r2SCAN+rVV10 run on Ca7AgCu6O12Cl4 (Amm2) finished: volume = 13.4 Å3/atom
r2SCAN meta-GGA run on Ge4In3Pt3 (Im-3m), (110) surface plane finished: WF = 4.15 eV
r2SCAN meta-GGA run on CsVN2 (Fd-3m) finished: E_f = -0.96 eV/atom
r2SCAN meta-GGA run on Hf4N6Y (Cmcm) finished: shear modulus G = 140 GPa, tensile modulus = 349 GPa